DFT results

Compound & Symmetry & Case & Method & Result & expt. \\
\hline
CsRbAgSb (cesium rubidium silver antimonide) & P2$_{1}$/m, no. 11 & neutral Cs vacancy, supercell of 32 atoms & r²SCAN & average nearest-neighbor outward relaxation at the defect site -0.066 Å; max. displacement of host atoms 0.687 Å & - \\
TiCo6Al5 & Cmmm & neutral Co-on-Al antisite (site 1 of 3), 36-atom cell, from the pure elements & MACE-MPA-0 (machine-learned potential) & formation energy E$_{f}$ 1.8 eV & - \\
intermetallic Ni$_{2}$Al$_{5}$ (001) & C2/c, no. 15 & slab thickness = 16.5 Å & GGA-PBEsol & γ$_{surf}$ 1.8 J/m2 & - \\
CsGaH4 & Pnma & (100) surface, 4.9 Å film & HSE & E$_{vac}$ − E$_{VBM}$ 7.1 eV & - \\
FeSi2 & P4/mmm & - & r²SCAN & unit-cell parameter a 2.678 Å; lattice parameter c 5.110 Å & a = 2.692, c = 5.14 Å (tetragonal) \\
CdHg3ZnS5 & Cm & - & HSE & calculated largest energy gap near the Fermi level 0.949 eV; calculated HOMO-LUMO gap 0.949 eV & - \\
SrGa$_{2}$B$_{2}$O$_{7}$ & Cmcm, no. 63 & O-site N (site 4 of 4), 7.14% N substitution & r2SCAN+D3(BJ)-ATM & total magnetic moment per cell 1 Bohr magnetons; largest atomic spin magnetic moment 0.486 Bohr magnetons & - \\
Li$_{2}$YBiTe$_{4}$ (lithium yttrium bismuth telluride) & P2/m, no. 10 & neutral Te self-interstitial, supercell of 32 atoms & mBEEF & calculated largest energy gap near the Fermi level 0.992 eV; calculated HOMO-LUMO gap 0.992 eV & - \\